Calculated properties

Compound, Space group, Case, Functional, Surface energy [J/m²]
(100)-oriented Cu2InLu2 surface, "P4/mbm, #127", slab thickness = 3.6 Å, PBEsol, 1.5
AuGaSe2, Pna21, "(010) surface, 8.5 Å film", r2SCAN, 0.2
(110)-oriented CsH5K4 surface, "C2/m, #12", slab thickness = 11.5 Å, PBEsol, 0.3
(010)-oriented Mo2Nb2Si10Ta surface, "Fmmm, #69", slab thickness = 8.0 Å, PBEsol, 2.2
(010)-oriented Ge2Ni2Pd4Si surface, "Amm2, #38", slab thickness = 5.4 Å, r2SCAN, 1.7
(11-20)-oriented silver indium selenide surface, "P3m1, #156", slab thickness = 6.4 Å, PBEsol, 0.2
(001)-oriented pyrite-type lead dioxide surface, -, slab thickness = 5.4 Å, MACE-MPA-0 (machine-learned potential), 0.8
(110)-oriented Au5Ga2Ge2 surface, "C2/m, #12", slab thickness = 10.5 Å, r2SCAN, 0.6